Calculated properties

Calculations on the surface reaction CCCC(ads) → CCC(ads) + C(ads) on Si-terminated PtSi(011) (lattice constants b < a < c) with rev-vdW-DF2 (remark: the surface itself rearranges) yield a C–C distance at the transition state (breaking bond) of 2.02 Å, a ν$_{imag}$ of the transition state (magnitude, slab frozen) of 366 cm^-1, a net atomic Bader charges summed over the adsorbate in the transition state of -2.92 e and a change in forward activation energy on including zero-point energy of -0.07 eV.

Calculations on the reaction GeH4 → GeH3* + H* (opening one of the surface's Si-Si bonds) on H-terminated Si(110) (one H per top-layer Si atom) (1.25 nm² supercell) with r2SCAN+rVV10 yield a d(Ge–Si) of the new bond in the product of 2.39 Å and a d(H–Si) of the new bond in the product of 1.49 Å.

With scalar-relativistic r2SCAN, we obtain for a free pair of neutral iron and molybdenum atoms (lowest-energy electronic solution found, interaction potential in units of the bare nucleus–nucleus Coulomb energy) (remark: not checked against measurements) a screening function φ(0.25 Å) of 0.176, a screening function φ(0.3 Å) of 0.137, a screening function φ(0.35 Å) of 0.107, a screening function φ(0.4 Å) of 0.0851, a screening function φ(0.45 Å) of 0.0685 and a screening function φ(0.5 Å) of 0.0556.

Calculations on the reaction Al(N(CH3)2)3* → Al(N(CH3)2)2* + N(CH3)2* on Al-terminated θ-CuAl2(001) with r2SCAN+rVV10//rev-vdW-DF2 (remark: this method puts whole depositions too far uphill) yield an energy of reaction with all species adsorbed separately of 0.07 eV.

Calculations on an O atom (bonded to 2 In and 1 Ga; 3.18 Å from the defect) at an O vacancy (charge +2; the missing O was bonded to 3 In and 1 Ga; nearest metals In at 2.2 Å, In at 2.3 Å, In at 2.4 Å, Ga at 2.4 Å and In at 3.1 Å) in non-crystalline In–Ga–Zn oxide with [In]:[Ga]:[Zn] = 4:1:1 with DFT-r2SCAN (remark: such values missed their lab check; a learned potential made the glass) yield a ¹⁷O quadrupolar coupling constant C_Q of 5.15 MHz and a quadrupolar asymmetry parameter η$_Q$ of 0.31.

With DFT-PBEsol, we obtain for wurtzite-type AlN containing 4.17 at.% substitutional phosphorus on an anion basis (monodomain state, Al$_{48}$P$_2$N$_{46}$ cell at its equilibrium lattice parameters) (remark: not checked against measurements) a piezoelectric stress constant e33 of 1.58 C m⁻², a piezoelectric stress constant e31 of -0.58 C m⁻², a piezoelectric stress constant e15 of -0.32 C m⁻² and an e$_{31}$,f of -1.04 C m⁻².

With DFT-r2SCAN, we obtain for an O atom (bonded to 2 In and 1 Ga; 2.78 Å from the defect) at an O vacancy holding one H (charge -1; as H on metal; the missing O was bonded to 3 In; nearest metals In at 2.1 Å, In at 2.1 Å, In at 3.1 Å, In at 3.6 Å and Ga at 3.7 Å) in non-crystalline In–Ga–Zn oxide with [In]:[Ga]:[Zn] = 10:1:1 (remark: not checked against measurements; a learned potential made the glass; it may ionize in a larger cell; metals trap two of the electrons, and in HSE06 such forms are almost never as stable as charge +1; includes a lasting rearrangement of the glass; without the cell's charged background, about 0.2 eV higher per unit of positive charge; with the core hole its sign may differ) an initial-state ΔBE(O 1s) vs. the O mean in the defect-free film of 0.13 eV and a ΔE$_B$(O 1s, initial state) with respect to the same site in the defect-free cell of 0.09 eV.

Calculations on a missing Sr atom neighboring a missing O atom in antiferrodistortive strontium titanate (charge +1, spin 1/2, on the O site with 4 Sr and 2 Ti at a mean 2.49 Å, about C1 symmetry, nucleus: O with 2 Ti at 1.93 to 2.30 Å and 3 Sr at 2.58 to 2.94 Å, with the most spin, mean of 2 alike) with DD-PBE0 on HSE06 geometries (remark: this charge is never the stable one; some of the distortion may be the host's own) yield an isotropic part of the ¹⁷O hyperfine tensor of -40.5 MHz, an anisotropic part b of the ¹⁷O hyperfine interaction (A∥ = a$_{iso}$ + 2b) of -73.5 MHz, an electric quadrupole interaction constant eQV_zz/h of O-17 of -7.30 MHz and a net unpaired spin inside the atomic Voronoi polyhedron of 0.469 electrons.

With DFT-r2SCAN, we obtain for interstitial H in non-crystalline In-Ga oxide of metal ratio In:Ga = 2:1 (E$_F$ at CBM, ½H$_2$ as reference state, 180-atom structure no. 5) (remark: a learned potential made the glass; not checked against measurements; includes a lasting rearrangement of the glass) a formation energy of the charge -1 defect at its most stable site as an OH group with two electrons trapped alongside of 0.77 eV.

Calculations on Pd interstitial migration in 4H-silicon carbide (path: the lowest for long-range travel within one plane, charge 0) with DFT-r2SCAN (remark: a rival form or path lies close; not checked against measurements) yield a migration energy E$_m$ at ΔV/V$_0$ = -1.5% (hydrostatic) of 0.882 eV, a migration energy E$_m$ at ΔV/V$_0$ = +1.5% (hydrostatic) of 0.774 eV, a diffusion barrier at -2% equibiaxial strain in the (001) plane of 0.847 eV, a diffusion barrier at +2% equibiaxial strain in the (001) plane of 0.733 eV, an activation energy for migration in the most favorable orientation, uniaxially stressed along [100] to -1% strain of 0.761 eV and an activation energy for migration in the most favorable orientation, uniaxially stressed along [100] to +1% strain of 0.754 eV.

With a mean-field microkinetic model on rev-vdW-DF2 (worse than guessing on published processes), we obtain for Ru-on-Ru(0001) thermal ALD (Ru(η4-C4H6)(PhEt) → O$_2$ → NH$_3$) (doses: 10 Pa for 2 s then 100 Pa for 10 s then 100 Pa for 10 s, with 5 s purges, PhEt: ethylbenzene) (remark: this model missed its lab check; the precursor already loosens a ligand as it lands; the model has no sink for the precursor's carbon, so any that stays limits growth; rests on which adsorbates are assumed to crowd each other; the precursor may go on decomposing, so the real window may end far lower; the film may be impure; near this end, may be a numerical spike) a lower limit of the ALD temperature window (scanned from 50 to 400 °C) of 300 °C.

With transition-state theory on r2SCAN+rVV10, we obtain for one H2 molecule in amorphous SiN:H containing 20 at.% hydrogen (modeled as Si$_{44}$N$_{62}$H$_{26}$) (remark: not checked against measurements; the glass is a bond-switching model; uncertain by an order of magnitude or more; a real film may be far more permeable) a common logarithm of the infinite-dilution permeability in mol m⁻¹ s⁻¹ Pa⁻¹ at T = 25 °C (median of 5 supercells) of -30.9, a common logarithm of the infinite-dilution permeability in mol m⁻¹ s⁻¹ Pa⁻¹ at T = 200 °C (median of 5 supercells) of -24.5 and a common logarithm of the infinite-dilution permeability in mol m⁻¹ s⁻¹ Pa⁻¹ at T = 400 °C (median of 5 supercells) of -21.2.

With DFT-r2SCAN, we obtain for Nb on Si's site in NbSi2 [P6222] a defect relaxation volume (162-site supercell) of 8.4 Å3 and a Bader net charge of the niobium atom in the antisite defect of 0.70 e.

Calculations on an O atom (of a hydroxyl; neighbours Zn at 2.05 Å (which has 5 O), In at 2.22 Å (6 O), In at 2.25 Å (6 O); H at 0.967 Å; 0.97 Å from the defect) at interstitial H (charge +1; as a hydroxyl; nearest metals Zn at 2.6 Å, In at 2.7 Å, In at 2.8 Å, Ga at 3.2 Å and Ga at 3.2 Å) in low-density a-InGaZnO$_4$ (ρ = 5.53 g/cm³) with LAK on r2SCAN geometries (remark: such values missed their lab check; a learned potential made the glass; includes a lasting rearrangement of the glass) yield a ¹⁷O quadrupolar coupling constant C_Q of -6.82 MHz and a quadrupolar asymmetry parameter η$_Q$ of 0.21.

Calculations on an O atom (bonded to 2 In and 1 Ga at 1.83 to 2.15 Å) in amorphous indium gallium oxide with an atomic In:Ga ratio of 3:1 (no defects, quench #3) with LAK on r2SCAN geometries (remark: such values missed their lab check; a learned potential made the glass) yield a ¹⁷O quadrupolar coupling constant C_Q of 4.14 MHz.

With r2SCAN ΔSCF on r2SCAN+rVV10 geometries, we obtain for a C atom (in C4H4; bonded to H and 2 C, and to 2 W of the surface) of reacted thiophene (split into C4H4 (on W) and S (on W)) on W(110) (clean surface) (0.88 nm⁻² coverage) (remark: not checked against measurements; other products may be lower) a core-level C 1s binding-energy shift (relative to C bonded to H and 2 C in gaseous thiophene, after adding the adsorbate-free surface's work function) of -1.16 eV, an initial-state part of the C 1s shift (relative to C bonded to H and 2 C in gaseous thiophene, after adding the adsorbate-free surface's work function) of 1.85 eV and a final-state (screening) part of the C 1s shift (relative to C bonded to H and 2 C in gaseous thiophene, after adding the adsorbate-free surface's work function) of -3.01 eV.

With r2SCAN+rVV10, we obtain for Hf substituting for W in free-standing monolayer 2H-WS$_2$ (remark: such values missed their lab check) an acceptor ionization energy (-/0) of 0.71 eV, a transition level ε(-/0) measured down from the CBM of 1.26 eV, an ε(0/-1) − E$_{vac}$ of -5.24 eV, a transition level ε(2-/-) measured from the VBM of 1.77 eV, a transition level ε(2-/-) measured down from the CBM of 0.21 eV and an ε(-1/-2) − E$_{vac}$ of -4.19 eV.

Calculations on off-center substitutional B at the Ta site in tantalum disilicide [P6$_2$22, #180] with DFT-r2SCAN yield a defect relaxation volume (243-site supercell) of -2.9 Å3, a distance from the point-defect atom to the closest silicon atom of 1.97 Å, a Δr(B), displacement of the defect atom from the site centre of 1.21 Å and a net atomic charge of the B defect atom from Bader analysis of -1.10 e.

Calculations on Pt diffusion via vacancies in pentatitanium trisilicide [P6$_3$/mcm, #193] (on the Ti sublattice, in a pair with one Ti vacancy) with DFT-r2SCAN (remark: a lower electronic state may exist) yield a magnetic moment of Pt at the transition state of 0.0 μB, a defect relaxation volume in the saddle-point configuration of -1.1 Å3, a shortest Pt–Si separation in the transition-state geometry of 2.58 Å and a shortest Pt–Ti separation in the transition-state geometry of 2.60 Å.

With rev-vdW-DF2, we obtain for SiF$_4$ on Ni-terminated delta-Ni$_2$Si(100) (axes b < a < c) a longest F-Si bond length in the adsorbate of 1.58 Å.

Calculations on the gas-phase abstraction Nb((CH3)3CN)(N(CH3)2)3 + H → Nb((CH3)3CN)(CH3NCH2)(N(CH3)2)2 + H2 with ωB97X-D3(BJ) yield a q$_{Hirshfeld}$(Nb) in product 1 of 0.78 e, a second-product H–H separation for the newly formed bond of 0.76 Å and a Mayer bond order of the new H-H bond in the second product of 1.00.

With r2SCAN on HSE06 geometries, we obtain for a missing Zn atom in wurtzite zinc oxide [P6$_3$mc, #186] (charge -1, spin 1/2, about Cs symmetry, nucleus: O with 3 Zn at 2.00 to 2.01 Å, with the most spin) an electric quadrupole interaction constant eQV_zz/h of O-17 of -5.74 MHz and a net unpaired spin inside the atomic Voronoi polyhedron of 0.519 electrons.

With r2SCAN+rVV10, we obtain for polar orthorhombic (Pca21) HfO2 with Y on 3.12% of the cation sites and F on 1.56% of the anion sites (stress-free, one quasi-random Hf31YO63F cell, uniform polarization reversal with oxygen crossing the cation planes, through Pbcm) (remark: this method missed its lab check; real films switch at far lower fields) an intrinsic switching field from the maximum slope of the energy path, forward of 17.2 MV/cm and an intrinsic E$_c$ from the steepest slope of the path (backward) of 17.2 MV/cm.

With r2SCAN-D4/SMD//B3LYP-D4, we obtain for the aqueous cleavage of the Ge-H bond of GeH(GeH3)2-H (a cluster model of germanium) by water (3 further explicit waters, in pure water, direct path with no adduct) (remark: this method missed its lab check) a Gibbs free energy of the reactant complex relative to the separated reactants at 25 °C of 21.0 kJ/mol, a Gibbs free energy of activation for Ge–O bond formation, Ge–H bond cleavage and 4 H transfers at 25 °C relative to the separated reactants of 167.4 kJ/mol and a Gibbs free energy of the product complex relative to the separated reactants at 25 °C of 17.5 kJ/mol.